Simulation summary

amorphous InGaZnO4 quenched at 3 K/ps, O atom (bonded to 1 In, 1 Ga and 2 Zn; 3.16 Å from the defect) at an O vacancy (charge 0; the missing O was bonded to 1 Ga and 3 Zn; nearest metals Ga at 1.6 Å, Zn at 1.8 Å, Zn at 1.8 Å, Zn at 3.1 Å and Ga at 3.4 Å) by LAK on r2SCAN geometries (remark: such values missed their lab check; a learned potential made the glass) -> ¹⁷O quadrupolar coupling constant C_Q 2.64 MHz